Calculated properties

rev-vdW-DF2 gives Sb_6/α-cristobalite SiO2(101) with 4.9 single Si–OH groups per nm² (unreacted with the surface) (remark: the same calculation in r2SCAN+rVV10 missed its lab check; the flat form isn't level) an energy of the heaped or upright form less the flat-lying form of -1.73 eV.